Computed values

Rh(acac)2* on the Rh(211) surface, acac: acetylacetonate by RPBE//rev-vdW-DF2 (remark: the same calculation in rev-vdW-DF2 missed its lab check) => E_f (vs. Rh(s), CH₄(g), H₂O(g), H₂(g)) 12.62 eV
gaseous WS, name: tungsten monosulfide by PBE0-D3(BJ)//ωB97X-D3(BJ) (remark: not checked against measurements; includes a large, rough spin-orbit shift; a ground state's spin is unsure) => vertical ionization energy 7.30 eV, adiabatic ionization energy 7.30 eV
the reaction CH3C(O)NCH2* + O* → CH3C(O)NCH* + OH* on Ni(111) by rev-vdW-DF2 (remark: this method missed its lab check) => activation energy E_a (reference: reactants adsorbed separately) 1.39 eV
chlorine-terminated Si(001)-2×1 surface, reaction H(g) + Cl* → HCl(g) (abstraction by a radical) at a surface Si atom, A = 2.36 nm² per surface cell by rev-vdW-DF2//r2SCAN+rVV10 (remark: not checked against measurements) => adsorption energy before reaction (negative if bound) -0.07 eV, reaction energy with both reactants and products at infinite separation -0.49 eV, reaction energy ΔE, separated reactants → adsorbed products (before desorption) -0.68 eV, E_des (product) 0.19 eV
hydrogen-terminated Si(001)-2×1 surface, reaction Si3H8(g) + H* → SiH3* + Si2H6(g) (exchange with a surface group; the molecule's Si atom gives one of its own H atoms to the leaving group, and takes the surface's) at a surface Ge atom next to Si, A = 2.36 nm² per surface cell by rev-vdW-DF2//r2SCAN+rVV10 (remark: not checked against measurements) => activation barrier relative to the adsorbed state 1.61 eV, transition-state energy relative to the separated reactants 1.18 eV, activation energy of the reverse reaction starting from the adsorbed products 1.88 eV, overall energy barrier including desorption (largest rise from any state to a later one) 1.61 eV
amorphous In-Ga oxide (In:Ga = 1:1), In atom (with a share of the trapped electrons; neighbours O at 2.14, 2.20, 2.31, 2.52 and 2.54 Å; nearest metal In at 3.04 Å; 2.67 Å from the defect) at interstitial H (charge -1; as a hydroxyl; nearest metals In at 2.4 Å, Ga at 2.5 Å, In at 2.5 Å, In at 2.7 Å and Ga at 3.0 Å) by HSE06 ΔSCF on r2SCAN geometries (remark: not checked against measurements; a learned potential made the glass; metals trap two of the electrons, and in HSE06 such forms are almost never as stable as charge +1; includes a lasting rearrangement of the glass; without the cell's charged background, about 0.2 eV higher per unit of positive charge) => E_B(In 3d) − ⟨E_B(In 3d, defect-free film)⟩ -0.46 eV
Mo_6 cluster on fluorinated α-Al₂O₃(0001) (15.3 bridging F/nm²), most stable structure located, not reacted with the substrate by DFT-PBEsol (remark: the same calculation in r2SCAN+rVV10 missed its lab check; rests on an intact structure that is metastable against reacting with the surface) => detachment energy of one atom to an isolated adatom 5.54 eV
hydroxylated α-cristobalite SiO₂(101) (single silanols, 4.9 OH/nm²), Si atom (in C4H12NSi; bonded to N and 2 C, and to O of the surface) of the adsorbed product of the step O-H* + SiMe2(NMe2)2 → O-SiMe2(NMe2)* + HNMe2, coverage 0.61 × 10¹⁴ cm⁻² by r2SCAN ΔSCF on r2SCAN+rVV10 geometries (remark: its lab check passed, but had no case like this; the product may have lower forms) => E_B(Si 2p3/2) (adsorbate-free surface E_vac = 0, calibrated to one experimental line) 107.03 eV, Si 2p3/2 core-level shift with respect to the substrate line -1.61 eV, initial-state contribution to the substrate-referenced silicon 2p3/2 binding-energy shift -1.32 eV, final-state contribution to the Si 2p3/2 core-level shift relative to the substrate peak -0.29 eV
C interstitial at the coincidence-site-lattice interface between tetragonal WSi₂(110) and N-terminated TiN(111), Γ = 1/0.71 atoms/nm², 4:9 interface supercell, twisted by 0.2°, TiN lattice strained 1.2% and 0.4% by DFT-r2SCAN (remark: this method missed its lab check; an idealized interface, with no sites tried inside the TiN) => Rice-Wang change in cleavage work per impurity atom (negative when embrittling), impurity left on the WSi₂ side of the cleaved interface -0.37 eV, W_sep(segregated) − W_sep(clean) per unit area, solute on the WSi₂ fracture surface -0.08 J/m^2
ZnO (wurtzite), Mg content 50% of cation sites, (0001)-oriented film at -2% biaxial strain, single Zn₂₄Mg₂₄O₄₈ special quasirandom structure by DFT (LDA) (remark: not checked against measurements) => piezoelectrically stiffened longitudinal sound velocity along the c axis 7.59 km/s
pair of bare Ru(0001) and, as its reference, amorphous Ta₂O₅ with 4.7 OH/nm², initial uptake of bis(ethylcyclopentadienyl)ruthenium after the inhibitor bis(dimethylamino)dimethylsilane (100 Pa; a layer with a one-molecule gap in each cell wherever it stays), precursor gas at 10 Pa by transition-state theory on r2SCAN+rVV10 (no better than guessing on published processes) (remark: this method missed its lab check on sticking probabilities; first steps on ideal surfaces, not a film's selectivity; one patch of a glass that a learned potential made; the slab has a lower form; this approach missed its lab check on selectivity; uptake on Ru(0001) may be too high) => base-10 logarithm of the uptake rate on Ru(0001) relative to Ta₂O₅ at 150 °C 23.5
two-atom system of uncharged Ge and In in free space, lowest state found, E(AB) − E(A) − E(B) by scalar-relativistic ωB97M-V (remark: not checked against measurements) => interaction energy ΔE_int at 2.4 Å -1.729 eV